HISS+SOC run on K1 Se3 Tl1 (Cmc21), (110) slab, thickness t = 6.0 Å finished: valence band maximum below the vacuum level = 5.07 eV
BEEF-vdW run on La6 O2 Sn3 (I4/mmm), (101) slab, thickness t = 4.8 Å finished: mean density of states in a window of roughly ±0.2 eV centred on E_F = 1.290 states/eV per atom